the gas-phase ligand exchange NbCp(CO)4 + AlCl3 → NbCl(CO)4 + AlCpCl2 was studied in ωB97X-D3(BJ), where its transition-state entropy at 298 K and 1 bar (relative to the separated reactants, singlet path, step 1 of 2) equals -192.6 J/(mol K) and its zero-point contribution to the transition-state enthalpy (relative to the separated reactants, singlet path, step 1 of 2) equals 0.6 kJ/mol. Within rev-vdW-DF2, Y₁ on bare anatase TiO2(101) (remark: the same calculation in r2SCAN+rVV10 missed its lab check on metal adatoms; the adatom is metastable, as it's lower once it enters or rearranges the surface) is found to have an adsorption energy from the free atom (negative if bound) of -6.201 eV. An O atom (bonded to 2 In and 2 Zn; 3.71 Å from the defect) at an O vacancy with one H 2.7 Å away (charge -1; as H on metal; the missing O was bonded to 1 In and 2 Zn; the metals nearest to the vacant site are Zn at 1.2 Å, Zn at 1.8 Å, In at 2.3 Å, Ga at 2.9 Å and Ga at 2.9 Å) in InGaZnO4 with an amorphous structure was studied in LAK on r2SCAN geometries (remark: such values missed their lab check; a learned potential made the glass; metals trap two of the electrons, and in HSE06 such forms are almost never as stable as charge +1), where its quadrupole coupling C_Q of ¹⁷O equals -2.98 MHz. Within r2SCAN molecular dynamics, the recoil ejection of Si from the surface of rearranged form of amorphous Si3N4 with F and NH (kick along the outward normal to the Si atom, which has 4 Si-N bonds to the surface and lies 1.73 Å below the highest atom, 1.16 nm² cell at 0 K) (remark: not checked against measurements; a learned potential made the glass) is found to have an outward kinetic energy left to the Si once it has escaped (estimated after a recoil of 18.44 eV) of 0.15 eV, an outward kinetic energy left to the Si once it has escaped (estimated after a recoil of 19.45 eV) of 1.13 eV and an outward kinetic energy left to the Si once it has escaped (estimated after a recoil of 21.12 eV) of 2.82 eV. A Si atom (bonded to 2 Si at 2.33 to 2.36 Å and 2 Ge at 2.39 to 2.43 Å; 3.9 Å from the defect's centre; 4.9 Å into the Si0.5Ge0.5 from the interface) at a Si vacancy (charge -1; spin moment 1 μB; 7.7 Å into the Si0.5Ge0.5 from the interface) in a stack of commensurately grown Si0.5Ge0.5 on the (001) surface of silicon was studied in PBEsol ΔSCF on HSE06 geometries (remark: atoms' shifts narrowly missed their lab check; one small model of the interface; the mean of any spin-split line; the frozen core made Si's shifts 12% too large in test molecules), where its core-level Si 2p binding-energy shift (relative to the same atom without the defect) equals -0.35 eV. hexagonal beryllium [P63/mmc] (in tension along [10-10], other stresses relaxed) was studied in RPBE (remark: the same calculation in r2SCAN missed its lab check), where its ideal tensile strength (first peak of the true stress) equals 28.8 GPa. Within PBEsol, the band of the antisymmetric C-H stretch of CH3 bonded to N (the 2nd highest in wavenumber of 3 such; 8 modes per cell) at the reacting site after the step Hf(NMe2)4 → Hf(NMe2)3* + NMe2* on bare Ir(111) (1.0 nm² cell) (remark: the product may have lower forms) is found to have a mean length of the stretching bonds of 1.108 Å. NaCl-type ZnO with Ca substituting 16.7% of the cations (stress-free, one quasi-random Zn40Ca8O48 cell) was studied in HSE06 on r2SCAN+rVV10 geometries (remark: the same calculation in r2SCAN+rVV10 missed its lab check), where its energy relative to the wurtzite phase equals 189.9 meV per formula unit. Within LAK on r2SCAN geometries, an H atom (of a hydroxyl; nearest O at 0.994 and 1.67 Å; its O has In at 2.20 Å (which has 5 O), In at 2.20 Å (6 O), Ga at 2.29 Å (5 O)) at interstitial H (charge -1; as a hydroxyl; nearest metals In at 2.6 Å, In at 2.6 Å, Ga at 2.7 Å, Ga at 2.8 Å and Ga at 3.0 Å) in amorphous oxide with a metal composition of In:Ga:Zn = 1:2:1 (remark: such values missed their lab check, which had only other elements; a learned potential made the glass; metals trap two of the electrons, and in HSE06 such forms are almost never as stable as charge +1; includes a lasting rearrangement of the glass) is found to have a quadrupole coupling C_Q of ²H of 0.203 MHz and a field-gradient asymmetry η of 0.09. An O atom (bonded to 2 Ga and 2 Zn; 3.99 Å from the defect) at an O vacancy holding one H (charge -1; as H on metal; the missing O was bonded to 2 In, 1 Ga and 1 Zn; nearest metals In at 1.8 Å, In at 2.2 Å, Ga at 2.4 Å, Zn at 2.8 Å and Zn at 3.4 Å) in amorphous oxide with a metal composition of In:Ga:Zn = 2:1:3 was studied in LAK on r2SCAN geometries (remark: such values missed their lab check; a learned potential made the glass; it may ionize in a larger cell; metals trap two of the electrons, and in HSE06 such forms are almost never as stable as charge +1; includes a lasting rearrangement of the glass), where its quadrupole coupling C_Q of ¹⁷O equals 2.03 MHz. Within RPBE on r2SCAN geometries, Pd migration by the vacancy mechanism in TaSi2 [P6222] (on Ta's site, paired with a vacancy of Ta) (remark: not checked against measurements; an upper bound; activation energies built on it missed their lab check) is found to have a migration barrier (in all three dimensions) of 5.09 eV and a top of the highest hop in which the guest moves (above the lowest guest-vacancy pair) of 4.46 eV. Within r2SCAN on r2SCAN+rVV10 geometries, a C atom (in CH3; bonded to 3 H, and to 2 Cu of the surface; one of 2 alike) of reacted InMe3 (split into CH3In (on Cu) and 2 × CH3 (on Cu)) on bare Cu(100) slab (coverage 0.99 per nm²) (remark: other products may be lower) is found to have a Bader charge of C (ground state) of -0.35 e, a Bader charge of C (with the core hole, counting its charge) of -1.18 e and an adsorbate's gain of Bader electrons with the core hole (which overstates the charge transfer) of 0.72. Within HSE06 ΔSCF on r2SCAN+rVV10 geometries, an N atom (in C8H26N4Sn; bonded to 2 C and Sn; accepting an H bond from O) of reacted Sn(NMe2)4 (turned into C8H26N4Sn (with H2 from the slab, on Ge)) on Si0.5Ge0.5(100), with OH on each dimer's Si and H on its Ge, on alternate sides of the row (coverage 0.82 per nm²) (remark: its lab check passed, but had no case like this; one random arrangement of the alloy; other products may be lower) is found to have a core-level N 1s binding energy (from the vacuum level of the adsorbate-free surface, calibrated to one measured line) of 402.98 eV. Within r2SCAN+rVV10, a short-circuited Zr(0001)/wurtzite Zn0.67Mg0.33O(0001)/Zr(0001) capacitor (8 cation planes thick, ordered alloy with zigzag chains of the rarer cation, hcp Zr strained to fit the film, single domain, at the interface that the polarization points away from) (remark: not checked against measurements; an interface reacted) is found to have an areal density of contacts from the film's O to the electrode's Zr of 55.1 per nm², a shortest length of contacts from the film's O to the electrode's Zr of 2.16 Å, a mean length of contacts from the film's O to the electrode's Zr of 2.27 Å, an areal density of contacts from the film's Zn to the electrode's Zr of 22.0 per nm², a shortest length of contacts from the film's Zn to the electrode's Zr of 2.81 Å and a mean length of contacts from the film's Zn to the electrode's Zr of 2.94 Å. Within r2SCAN with semicore states, an O atom (bonded to 3 Ga at 1.80 to 2.10 Å) in amorphous oxide with a metal composition of In:Ga:Zn = 1:3:2 (defect-free, quenched sample 6) (remark: such values missed their lab check; a learned potential made the glass) is found to have a quadrupole coupling C_Q of ¹⁷O of 5.54 MHz. a Si dangling bond with three O neighbors and an added Br atom near the polar 4H-SiC/SiO2 interface (4.6 Å into the amorphous SiO2 from interface 1, the Si face, (0001), of 4H-SiC against SiO2) was studied in r2SCAN (remark: one site in one model; the site was built around H, so may be tight; a lower structure may be missing; not checked against measurements), where its passivation reaction energy (negative if exothermic) exchanging atoms with Br2 molecules (Fermi level at mid-gap of 4H-SiC) equals -2.62 eV and its passivation reaction energy (negative if exothermic) from HBr, releasing 1/2 H2 (Fermi level at mid-gap of 4H-SiC) equals -2.09 eV.